Simulation summary

1. a-Ga₂O₃, Ga atom (neighbours O at 1.83, 1.85 and 1.93 Å; nearest metal Ga at 3.07 Å; 1.91 Å from the defect) with the most spin in its sphere at an O vacancy (charge +1; the missing O was bonded to 3 Ga; nearest metals Ga at 1.9 Å, Ga at 2.3 Å, Ga at 2.5 Å, Ga at 2.7 Å and Ga at 2.9 Å): DFT-r2SCAN (remark: not checked against measurements; a learned potential made the glass; the structure isn't a minimum in HSE06; this method's Ga and In couplings were 30 to 70% too small in two measured radicals; the isotropic part lacks core polarization; this form is never the stable one in HSE06) isotropic hyperfine parameter for ⁶⁹Ga 2864 MHz, ⁶⁹Ga hyperfine tensor principal component with the smallest absolute value 2796 MHz, principal ⁶⁹Ga hyperfine coupling constant of intermediate magnitude 2797 MHz, principal ⁶⁹Ga HFCC (largest in magnitude) 3000 MHz
2. a-GaZnO (Ga:Zn = 2:1), Ga atom (neighbours O at 1.82, 1.84, 1.86 and 1.90 Å; nearest metal Zn at 2.82 Å; 3.23 Å from the defect) at an O vacancy (charge +1; the missing O was bonded to 2 Ga and 1 Zn; nearest metals Zn at 1.6 Å, Ga at 1.7 Å, Ga at 2.7 Å, Ga at 3.2 Å and Ga at 3.5 Å): HSE06 on r²SCAN geometries (remark: not checked against measurements; a learned potential made the glass; this method's Ga and In couplings were 30 to 70% too small in two measured radicals; the isotropic part lacks core polarization; this form is never the stable one in HSE06) isotropic hyperfine parameter for ⁶⁹Ga -26.3 MHz, ⁶⁹Ga hyperfine tensor principal component with the smallest absolute value -25.6 MHz, principal ⁶⁹Ga hyperfine coupling constant of intermediate magnitude -26.0 MHz, principal ⁶⁹Ga HFCC (largest in magnitude) -27.3 MHz
3. a-GaZnO (Ga:Zn = 5:1), Ga atom (neighbours O at 1.86, 1.86, 1.87 and 1.95 Å; nearest metal Ga at 3.05 Å; 4.72 Å from the defect) at an O vacancy (charge +1; the missing O was bonded to 2 Ga and 1 Zn; nearest metals Ga at 1.8 Å, Ga at 2.1 Å, Zn at 2.4 Å, Ga at 2.8 Å and Ga at 3.2 Å): LAK on r²SCAN geometries (remark: not checked against measurements; a learned potential made the glass; the isotropic part lacks core polarization; this form is never the stable one in HSE06) isotropic hyperfine parameter for ⁶⁹Ga 192 MHz, ⁶⁹Ga hyperfine tensor principal component with the smallest absolute value 187 MHz, principal ⁶⁹Ga hyperfine coupling constant of intermediate magnitude 188 MHz, principal ⁶⁹Ga HFCC (largest in magnitude) 200 MHz
4. amorphous Ga-Zn oxide (Ga:Zn = 1:1), Ga atom (neighbours O at 1.83, 1.86 and 1.97 Å; nearest metal Zn at 2.68 Å; 1.58 Å from the defect) with the most spin in its sphere at an O vacancy (charge +1; the missing O was bonded to 1 Ga and 2 Zn; nearest metals Ga at 1.6 Å, Zn at 1.8 Å, Zn at 2.3 Å, Ga at 3.1 Å and Ga at 3.5 Å): HSE06 on r²SCAN geometries (remark: not checked against measurements; a learned potential made the glass; this method's Ga and In couplings were 30 to 70% too small in two measured radicals; the isotropic part lacks core polarization; this form is never the stable one in HSE06) isotropic hyperfine parameter for ⁶⁹Ga 2112 MHz, ⁶⁹Ga hyperfine tensor principal component with the smallest absolute value 2033 MHz, principal ⁶⁹Ga hyperfine coupling constant of intermediate magnitude 2033 MHz, principal ⁶⁹Ga HFCC (largest in magnitude) 2270 MHz
5. a-In–Ga–Zn–O with cation ratio In:Ga:Zn = 3:2:1, Ga atom (neighbours O at 1.83, 1.90, 1.95 and 2.32 Å; nearest metal Zn at 2.48 Å; 1.93 Å from the defect) with the most spin in its sphere at an O vacancy (charge +1; the missing O was bonded to 1 In, 1 Ga and 2 Zn; nearest metals Ga at 1.9 Å, Zn at 2.2 Å, Zn at 2.2 Å, In at 2.4 Å and In at 3.5 Å): DFT-r2SCAN (remark: not checked against measurements; a learned potential made the glass; it may ionize in a larger cell; this method's Ga and In couplings were 30 to 70% too small in two measured radicals; the isotropic part lacks core polarization; this form is never the stable one in HSE06) isotropic hyperfine parameter for ⁶⁹Ga 1192 MHz, ⁶⁹Ga hyperfine tensor principal component with the smallest absolute value 1134 MHz, principal ⁶⁹Ga hyperfine coupling constant of intermediate magnitude 1140 MHz, principal ⁶⁹Ga HFCC (largest in magnitude) 1303 MHz
6. a-In–Ga–Zn–O with cation ratio In:Ga:Zn = 1:3:6, Ga atom (neighbours O at 1.82, 1.88 and 1.90 Å; nearest metal Zn at 2.90 Å; 1.72 Å from the defect) with the most spin in its sphere at an O vacancy (charge +1; the missing O was bonded to 2 Ga and 1 Zn; nearest metals Ga at 1.7 Å, Ga at 1.7 Å, Zn at 2.0 Å, Zn at 3.1 Å and Zn at 3.5 Å): DFT-r2SCAN (remark: not checked against measurements; a learned potential made the glass; this method's Ga and In couplings were 30 to 70% too small in two measured radicals; the isotropic part lacks core polarization; this form is never the stable one in HSE06) isotropic hyperfine parameter for ⁶⁹Ga 2631 MHz, ⁶⁹Ga hyperfine tensor principal component with the smallest absolute value 2552 MHz, principal ⁶⁹Ga hyperfine coupling constant of intermediate magnitude 2554 MHz, principal ⁶⁹Ga HFCC (largest in magnitude) 2785 MHz
7. a-GaZnO (Ga:Zn = 1:5), Ga atom (neighbours O at 1.80, 1.83 and 1.89 Å; nearest metal Ga at 2.67 Å; 1.67 Å from the defect) with the most spin in its sphere at an O vacancy (charge +1; the missing O was bonded to 2 Ga and 1 Zn; nearest metals Ga at 1.4 Å, Ga at 1.7 Å, Zn at 2.6 Å, Zn at 3.1 Å and Zn at 3.2 Å): DFT-r2SCAN (remark: not checked against measurements; a learned potential made the glass; the structure isn't a minimum in HSE06; this method's Ga and In couplings were 30 to 70% too small in two measured radicals; the isotropic part lacks core polarization; this form is never the stable one in HSE06) isotropic hyperfine parameter for ⁶⁹Ga 759 MHz, ⁶⁹Ga hyperfine tensor principal component with the smallest absolute value 696 MHz, principal ⁶⁹Ga hyperfine coupling constant of intermediate magnitude 697 MHz, principal ⁶⁹Ga HFCC (largest in magnitude) 884 MHz
8. a-In–Ga–Zn–O with cation ratio In:Ga:Zn = 1:2:1, Ga atom (neighbours O at 1.82, 1.83 and 1.84 Å; nearest metal Zn at 2.79 Å; 1.87 Å from the defect) with the most spin in its sphere at an O vacancy (charge +1; the missing O was bonded to 1 In, 2 Ga and 1 Zn; nearest metals Ga at 1.9 Å, Zn at 2.0 Å, In at 2.3 Å, Ga at 2.5 Å and Ga at 3.1 Å): LAK on r²SCAN geometries (remark: not checked against measurements; a learned potential made the glass; the isotropic part lacks core polarization; this form is never the stable one in HSE06) isotropic hyperfine parameter for ⁶⁹Ga 739 MHz, ⁶⁹Ga hyperfine tensor principal component with the smallest absolute value 689 MHz, principal ⁶⁹Ga hyperfine coupling constant of intermediate magnitude 690 MHz, principal ⁶⁹Ga HFCC (largest in magnitude) 839 MHz